DFT results

1. YVO4 (P4/nbm): DFT (LDA) energy relative to the I41/amd structure 60.29 meV/atom
2. L11 AuCu: OFR2 (remark: doubtful: it includes the strain energy of another functional's geometry) energy relative to the I41/amd structure 57.41 meV/atom
3. SrSi2 (P-3m1): WC (remark: doubtful: it includes the strain energy of another functional's geometry) energy relative to the I41/amd structure 12.93 meV/atom
4. LuVO4 (Cmcm): DFT-PBEsol energy relative to the I41/amd structure 75.47 meV/atom
5. InPO4 (I-4): DFT (LDA) (remark: doubtful: it includes the strain energy of another functional's geometry) energy relative to the I41/amd structure 110.1 meV/atom